According to PBEsol, Co10NiPtAl4 (Imm2, No. 44) (-4.5% [100] uniaxial strain) has a volume of 11.1 Å³ per atom. According to r2SCAN, Mg2Sn2S3Se (R-3m) has a volume of 21.8 Å³ per atom. At the r2SCAN level, Mg4RhPd2Ag (R-3m, No. 166) (under biaxial strain of +2% in the (0001) plane) shows a volume of 16.4 Å³ per atom. At the HSE06+D3 level, CTe2 (P4_2/mnm, No. 136) (at p = 2 GPa) shows a volume of 31.1 Å³ per atom. At the MACE-MPA-0 (machine-learned potential) level, In2Al4As5Bi (P3m1, No. 156) (under biaxial strain of -2.25% in the (0001) plane) shows a volume of 26.0 Å³ per atom. At the PET-OMat-S (machine-learned potential) level, Ag2InBi3 (Amm2, No. 38) (under biaxial strain of +0.5% in the (001) plane) (remark: doubtful: it relaxed to a cell whose proportions differ from the given one's by over 8%) shows a volume of 27.5 Å³ per atom. At the r2SCAN level, Ti3Rh2Cu2Al (Pmm2, No. 25) (under biaxial strain of +2.4% in the (001) plane) shows a volume of 14.8 Å³ per atom. According to HSE06, LaAu6Si2 (P4/mmm) has a volume of 18.6 Å³ per atom. At the PET-OMat-S (machine-learned potential) level, Be2CdZn2Se5 (I-4m2) shows a volume of 22.1 Å³ per atom. At the PBEsol level, In6BAs7 (R3m) shows a volume of 26.2 Å³ per atom. At the GFN1-xTB (tight binding) level, Bi3SbSe2Te4 (Pm, No. 6) shows a volume of 28.7 Å³ per atom. According to SevenNet-l3i5 (machine-learned potential), NaLiAgF6 (P-31c, No. 163) has a volume of 13.8 Å³ per atom.